{"formula": "ScAl3O6", "sg": "P-3m1", "case": "-3% biaxial strain in the (0001) plane, other dimensions held", "xc": "PET-MAD-S 1.6 (machine-learned potential)", "strain energy [meV/atom]": 32.13, "mean in-plane normal stress in the tension-positive convention [GPa]": -19.05}
{"formula": "CoFeNi", "sg": "P3m1, no. 156", "xc": "PBEsol", "DOS within ~0.2 eV of EF [states/eV per atom]": 1.237, "average vF [10⁵ m/s]": 2.434, "electron spin polarization in an energy window around EF [%]": -70.09, "highest spin moment of any atom [μB]": 2.502}
{"formula": "AlCu", "sg": "R3̄m, no. 166", "xc": "SCAN", "remark": "doubtful", "DOS within ~0.2 eV of EF [states/eV per atom]": 0.279, "average vF [10⁵ m/s]": 8.722}
{"formula": "WSSe", "sg": "P-6m2", "case": "-1.6% biaxial strain in the (0001) plane", "xc": "PBE+D3(BJ)", "strain energy [meV/atom]": 8.802, "mean in-plane normal stress in the tension-positive convention [GPa]": -4.632}
{"formula": "Pt2GeSi", "sg": "Pmn21", "case": "+0.5% biaxial strain in the (010) plane", "xc": "PBE", "atomic volume [Å³ per atom]": 16}
{"formula": "PtSe₄Ta", "sg": "C2/m, no. 12", "case": "at 3 GPa", "xc": "PBE+D3(BJ)", "unit-cell parameter a [Å]": 12.69, "b-axis lattice constant [Å]": 3.576, "c-axis length [Å]": 6.158, "density ρ [g/cm3]": 9.394, "mean distance to the closest neighbouring atom [Å]": 2.546, "min. Ta–1NN distance [Å]": 2.562}
{"formula": "Co₆NbW", "sg": "P6̄m2, no. 187", "case": "spins antiparallel between neighbouring (0001) planes", "xc": "PBEsol", "remark": "doubtful: it includes the strain energy of another functional's geometry", "E − E(FM start) [meV per Co atom]": -1.97}
{"formula": "Al₄AsP₃", "sg": "Amm2, no. 38", "xc": "GFN1-xTB (tight binding)", "remark": "without LO-TO splitting", "maximum zone-center phonon frequency (no LO-TO splitting) [cm-1]": 385}
{"formula": "MgO₃Zn₂", "sg": "P3m1, no. 156", "case": "+0.75% isotropic strain within the (0001) plane", "xc": "PET-OMat-S (machine-learned potential)", "strain energy [meV/atom]": 0.893, "mean in-plane normal stress in the tension-positive convention [GPa]": 1.532}
{"formula": "As₂GaIn₄Sb₃", "sg": "Cm, no. 8", "xc": "PBEsol", "atomic volume [Å³ per atom]": 31}
{"formula": "As₄Si₂Sr₃", "sg": "C2/c, no. 15", "xc": "LAK", "effective mass of electrons [m₀]": 0.46}
{"formula": "AlGa₂In₂P₅", "sg": "C2, no. 5", "case": "C2-ordered", "xc": "r2SCAN", "enthalpy of formation [eV atom⁻¹]": -0.5}